r2SCAN predicts that Pt2Pd2In (Immm) (remark: without LO-TO splitting) has a highest optical phonon frequency at Γ of 190 cm⁻¹. CAM-B3LYP predicts that monoclinic AlCl2F4Tl (C2/m, No. 12) (on the lattice of TlGaCl2F4) has a calculated smallest direct gap of 6.130 eV.